When Fe at the coincidence interface of Mo(110) with β-Si3N4(0001) (substituting for Mo 1.0 Å from the interface plane, one solute atom per 1.05 nm², matched at 15:2 surface cells, rotated by 19.5°, Si3N4 strained by 3.6% and 1.5%) is calculated with r2SCAN (remark: not checked against measurements; an idealized interface, with no sites tried inside the Si3N4), the impurity segregation energy with respect to the substitutional position in bulk Mo (negative = attractive) is -0.22 eV. We ran RPBE on Rh at the Mo(001)/TiN(001) coincidence interface (interfacial solute density of one atom per 0.79 nm², 8:9 surface cells in coincidence at 45°, TiN side strained by -0.7% and -0.7%) (remark: not checked against measurements; an idealized interface, with no sites tried inside the TiN) and found that its solute segregation energy to the lowest-energy site from a substitutional site in bulk Mo (negative if bound) is -2.33 eV. We ran RPBE on Ga at the Mo(110)/bcc Ta(110) coincidence interface (1 solute per 0.63 nm², 9:8 surface unit cell match, twist angle 19.5°, Ta strain 1.1% and 1.1%) (remark: not checked against measurements; an idealized interface, with no sites tried inside the Ta; an atom of the conductor has entered the other material) and found that its solute segregation energy to the lowest-energy site from a substitutional site in bulk Mo (negative if bound) is -0.36 eV. When Cr solute at the Σ9(114)[1-10] STGB in bcc Mo (solute at the most compressed Mo site of the GB, 1 atom per 0.84 nm²) is calculated with r2SCAN (remark: this method missed its lab check), the impurity segregation energy with respect to the substitutional position in bulk Mo (negative = attractive) is -0.73 eV. We ran r2SCAN on antimony segregated at the Mo(110)∥Ru(0001) coincidence interface (1 solute per 1.05 nm², 15:16 surface unit cell match, twist angle 24.7°, Ru strain 3% and 0.9%) (remark: not checked against measurements; an idealized interface, with no sites tried inside the Ru) and found that its solute segregation energy to the lowest-energy site from a substitutional site in bulk Mo (negative if bound) is -0.57 eV. We ran r2SCAN on niobium segregated at the Mo(110)∥Ti(0001) coincidence interface (15:14 surface-cell matching with a 0.4° twist, titanium strained in plane by 1.4% and -0.6%, one interstitial solute per 1.05 nm² at its most stable site) (remark: not checked against measurements; an idealized interface, with no sites tried inside the Ti; the partner has distorted; may depend strongly on the coverage) and found that its impurity segregation energy with respect to the substitutional position in bulk Mo (negative = attractive) is -0.03 eV. We ran r2SCAN on Si at the Mo(110)/TaN(0001) coincidence interface with N-terminated WC-type TaN (solute replacing the most compressed Mo atom, one per 1.05 nm², 15:14 surface-cell coincidence, 0.4° rotation, strain on TaN 1.4% and -0.7%) (remark: not checked against measurements; an idealized interface, with no sites tried inside the TaN) and found that its impurity segregation energy with respect to the substitutional position in bulk Mo (negative = attractive) is 1.77 eV. We ran rev-vdW-DF2 on Nb at the coincidence interface of Mo(110) with two sheets of graphene (one solute atom per 1.12 nm², matched at 16:22 surface cells, rotated by 6.2°, graphene strained by -0.1% and -2.6%) (remark: not checked against measurements; an idealized interface, with no sites tried inside the graphene) and found that its solute segregation energy to the lowest-energy site from a substitutional site in bulk Mo (negative if bound) is -0.51 eV.